Computed values

[DFT-r2SCAN] alpha-quartz SiO2 (P3221), B on Si's site next to interstitial Cu, charge 0, C1 symmetry, local vibrational mode: the 2nd highest of 4, in a phonon gap: proportion of the vibrational mode's kinetic energy localised on the boron of the defect = 0.38, squared amplitude of the normalised mass-weighted eigenvector on a nearby Si atom (highest value among 3 such atoms) = 0.16, fractional contribution of a nearby silicon atom to the kinetic energy of the mode (2nd highest of 3 such contributions) = 0.10, modal KE fraction (O neighbour, 1.42 Å from defect B) = 0.09, modal KE fraction (O neighbour, 1.43 Å from defect B) = 0.06, modal KE fraction (O neighbour, 1.54 Å from defect B) = 0.04